First-principles data

CoNi4Cu3 (P3m1)
functional: MACE-MPA-0 (machine-learned potential)
Hill shear modulus: 67.60 GPa
Young's modulus E in the Hill approximation: 178.7 GPa
single-crystal elastic constant C11: 277.3 GPa
single-crystal elastic constant C12: 144.3 GPa
single-crystal elastic constant C13: 89.47 GPa
single-crystal elastic constant C33: 303.7 GPa

WMoS2Se2 (C2/m, No. 12)
functional: SevenNet-l3i5+D3(BJ) (machine-learned potential)
Hill shear modulus: 30.99 GPa
Young's modulus E in the Hill approximation: 79.21 GPa
Poisson's ratio from the Hill-averaged bulk and shear moduli: 0.278

Cd2Zn2TeS3 (Cm, No. 8)
functional: Stillinger-Weber (force field)
Hill shear modulus: 32.73 GPa
Young's modulus E in the Hill approximation: 84.75 GPa
maximum phonon frequency at Γ (simulation cell): 422.6 cm⁻¹
formation energy referenced to the P3m1 phases of CdZnTe2 and CdZnS2: 42.34 meV/atom
Poisson's ratio from the Hill-averaged bulk and shear moduli: 0.294
polycrystalline longitudinal elastic wave velocity vl: 4.768 km s⁻¹

CaBiO3 (R-3, No. 148)
functional: PBEsol
Hill shear modulus: 53.79 GPa
Young's modulus E in the Hill approximation: 139.0 GPa
single-crystal elastic constant C11: 208.4 GPa
single-crystal elastic constant C12: 96.23 GPa
single-crystal elastic constant C13: 70.85 GPa
single-crystal elastic constant C33: 139.5 GPa

Ti4CoAg (P4/mmm, No. 123)
functional: EAM (force field)
Hill shear modulus: 35.00 GPa
Young's modulus E in the Hill approximation: 94.74 GPa
single-crystal elastic constant C11: 149.0 GPa
single-crystal elastic constant C12: 66.42 GPa
single-crystal elastic constant C13: 103.0 GPa
single-crystal elastic constant C33: 130.8 GPa

CsRbAg6S4 (C2/m, No. 12)
functional: HSE06
Hill shear modulus: 5.10 GPa
Young's modulus E in the Hill approximation: 13.02 GPa
Poisson's ratio from the Hill-averaged bulk and shear moduli: 0.277
polycrystalline longitudinal elastic wave velocity vl: 1.980 km s⁻¹
polycrystalline transverse sound velocity: 1.101 km s⁻¹
Debye temperature from elastic constants: 114.2 K

Co4Pd8NiPt3 (R3m, No. 160)
functional: EAM (force field)
Hill shear modulus: 63.15 GPa
Young's modulus E in the Hill approximation: 172.4 GPa
single-crystal elastic constant C11: 323.9 GPa
single-crystal elastic constant C12: 175.0 GPa
single-crystal elastic constant C13: 152.4 GPa
single-crystal elastic constant C33: 314.5 GPa

CrPd5Ru3 (Imm2, No. 44)
functional: MACE-MPA-0 (machine-learned potential)
Hill shear modulus: 81.33 GPa
Young's modulus E in the Hill approximation: 211.9 GPa
maximum phonon frequency at Γ (simulation cell): 169.4 cm⁻¹
formation energy referenced to the I4/mmm phases of CrRu8 and CrPd8: 136.3 meV/atom
Poisson's ratio from the Hill-averaged bulk and shear moduli: 0.302
polycrystalline longitudinal elastic wave velocity vl: 5.046 km s⁻¹

Mg2NiAg (P4/mmm, No. 123)
functional: PET-OMat-S (machine-learned potential)
Hill shear modulus: 28.37 GPa
Young's modulus E in the Hill approximation: 75.44 GPa
single-crystal elastic constant C11: 95.84 GPa
single-crystal elastic constant C12: 62.00 GPa
single-crystal elastic constant C13: 67.34 GPa
single-crystal elastic constant C33: 80.38 GPa

AuCuIn (I4/mmm, No. 139)
functional: PET-MAD-S 1.6 (machine-learned potential)
Hill shear modulus: 26.71 GPa
Young's modulus E in the Hill approximation: 73.38 GPa
single-crystal elastic constant C11: 114.8 GPa
single-crystal elastic constant C12: 82.43 GPa
single-crystal elastic constant C13: 82.52 GPa
single-crystal elastic constant C33: 155.1 GPa

Fr2TlRhF6 (Fm-3m, No. 225)
functional: PBEsol
Hill shear modulus: 14.74 GPa
Young's modulus E in the Hill approximation: 39.38 GPa
single-crystal elastic constant C11: 73.10 GPa
single-crystal elastic constant C12: 23.30 GPa
single-crystal elastic constant C44: 10.23 GPa

YTaAl (P4/nmm, No. 129)
functional: PET-OMAD-S (machine-learned potential)
Hill shear modulus: 29.85 GPa
Young's modulus E in the Hill approximation: 79.78 GPa
single-crystal elastic constant C11: 105.4 GPa
single-crystal elastic constant C12: 92.55 GPa
single-crystal elastic constant C13: 48.91 GPa
single-crystal elastic constant C33: 140.3 GPa

Y6AsN2S2 (C2/m, No. 12)
functional: SevenNet-0 (machine-learned potential)
Hill shear modulus: 39.49 GPa
Young's modulus E in the Hill approximation: 101.5 GPa
Poisson's ratio from the Hill-averaged bulk and shear moduli: 0.284
polycrystalline longitudinal elastic wave velocity vl: 5.059 km s⁻¹
polycrystalline transverse sound velocity: 2.777 km s⁻¹
Debye temperature from elastic constants: 336.0 K

Cd4HgS2Se3 (R3m, No. 160)
functional: Stillinger-Weber (force field)
Hill shear modulus: 31.59 GPa
Young's modulus E in the Hill approximation: 79.79 GPa
single-crystal elastic constant C11: 101.4 GPa
single-crystal elastic constant C12: 34.90 GPa
single-crystal elastic constant C13: 31.91 GPa
single-crystal elastic constant C33: 104.9 GPa

ordered Cd0.5Hg0.5Se (Cm, No. 8)
functional: Stillinger-Weber (force field)
Hill shear modulus: 24.52 GPa
Young's modulus E in the Hill approximation: 63.65 GPa
Poisson's ratio from the Hill-averaged bulk and shear moduli: 0.298
polycrystalline longitudinal elastic wave velocity vl: 3.489 km s⁻¹
polycrystalline transverse sound velocity: 1.871 km s⁻¹
Debye temperature from elastic constants: 205.1 K

CsCl-type rhodium aluminide
functional: MACE-MPA-0 (machine-learned potential)
Hill shear modulus: 103.8 GPa
Young's modulus E in the Hill approximation: 266.2 GPa
single-crystal elastic constant C11: 318.8 GPa
single-crystal elastic constant C12: 146.2 GPa
single-crystal elastic constant C44: 117.4 GPa
Poisson's ratio from the Hill-averaged bulk and shear moduli: 0.282